Calculated properties

Bi substituting for Se in PbSe2 in I4/mcm (1 in 16) was studied in PBEsol, where its substitution energy equals 0.86 eV.
Within PBEsol, the (100) surface of YbCeSe3 in Cmcm (6.0 Å film) is found to have a γ_surf of 0.90 J m⁻².
MoTi4Zr2N7(001) in C2/m, #12 (13.5 Å film) was studied in PBEsol, where its electronic DOS in a window of about ±0.2 eV centered on the Fermi energy equals 0.522 states/eV per atom.
Within LDA, the (010) surface of Sr3Cd2P4 in C2/m (8.6 Å film) is found to have an electron affinity of 2.81 eV.
Within PET-OMat-S (machine-learned potential), CoLaPO(100) in P4/nmm, #129 (3.9 Å film) is found to have a γ_surf of 0.89 J m⁻².
A substitutional lead impurity at the germanium site (Pb_Ge) in hexagonal Fe3Ge (1 in 6) was studied in PBEsol+DMFT, where its largest long-lived d-shell local moment in the paramagnetic state equals 1.731 μB and its largest instantaneous d-shell magnetic moment equals 2.310 μB.
PbLiCsSe2(001) in C2/m, #12 (9.8 Å film) was studied in LDA, where its electron affinity equals 2.38 eV.
Within PET-OMat-S (machine-learned potential), CrNbB8 in C2/m, #12 is found to have a S-wave velocity of the polycrystalline material of 6.592 km/s and a θ_D from elastic constants of 1064 K.
A neutral Mg-on-Ni antisite in MgTiNi in P4/nmm (24-atom cell, from the pure elements) was studied in SCAN+rVV10 (remark: doubtful: it includes the strain energy of another functional's geometry), where its formation enthalpy equals 1.45 eV.
Rh3Ir3Ti2 in P-6m2, #187 was studied in HSE06, where its electronic DOS in a window of about ±0.4 eV centered on the Fermi energy equals 0.567 states/eV per atom.
Within HSE06, MoMgBa2O6 in Fm-3m, #225 is found to have a mean atomic volume of 13.2 A^3/atom.
The neutral oxygen interstitial (O_i) in Fe3MnB4 in Pmm2, #25 (32-atom cell, from the pure elements) was studied in HSE06 (remark: doubtful: it includes the strain energy of another functional's geometry), where its formation enthalpy equals 4.30 eV.
Within HSE06, a substitutional cobalt impurity at the aluminum site (Co_Al) in Al2O3 in Pbcn, #60 (1 in 16) is found to have a substitution energy of 4.52 eV.
A substitutional titanium impurity at the calcium site (Ti_Ca) in brownmillerite-type Al2Ca2O5 (1 in 8) was studied in PET-OMat-S (machine-learned potential), where its substitution energy equals 2.83 eV.
Within HSEsol, a substitutional iron impurity at the palladium site (Fe_Pd) (site 1 of 3) in CuPd3Se6 in R3, #146 (1 in 12) is found to have an electronic DOS in a window of about ±0.4 eV centered on the Fermi energy of 0.287 states/eV per atom.
A substitutional oxygen impurity at the arsenic site (O_As) (site 7 of 8) in Al3InB4As8 in Cm, #8 (1 in 24) was studied in MS-PBEl, where its electronic DOS in a window of about ±0.4 eV centered on the Fermi energy equals 0.092 states/eV per atom.
Within PBEsol, a substitutional cobalt impurity at the tantalum site (Co_Ta) (site 1 of 2) in β-TaBiO4 (1 in 4) is found to have a total spin magnetic moment of the cell of 2 μB and a largest local magnetic moment (spin contribution) of 0.939 μB.
A neutral silver vacancy (V_Ag) in tetragonal AgCsCl2 (32-atom cell) was studied in r²SCAN0 (remark: doubtful), where its total spin magnetic moment of the cell equals 1 μB.
A substitutional silver impurity at the cadmium site (Ag_Cd) (site 1 of 3) in Hg2Cd3MgTe6 in P3m1, #156 (1 in 9) was studied in HSE06 (remark: doubtful), where its calculated largest energy gap near the Fermi level equals 0.768 eV.
Within vdW-DF3-opt2, InSc2YN in P4/mmm, #123 (remark: doubtful: it includes the strain energy of another functional's geometry) is found to have a mixing enthalpy with respect to Pm-3m Sc3InN and Pm-3m Y3InN of 28.87 meV/atom.
Within PBEsol, La6PSb5 in C2/m, #12 is found to have a mean atomic volume of 32.4 A^3/atom.
A substitutional beryllium impurity at the sulfur site (Be_S) in GaS in R-3m, #166 (1 in 14) was studied in r²SCAN+rVV10, where its substitution energy equals 4.57 eV.
Within PBEsol, Sn2GaZr5 in I4/mcm, #140 is found to have a heat of formation of -0.65 eV atom⁻¹.
AgAuPt2Sc4(11-20) in R-3m, #166 (4.7 Å film) was studied in HSE06 (remark: doubtful: it includes the strain energy of another functional's geometry), where its γ_surf equals 1.16 J m⁻².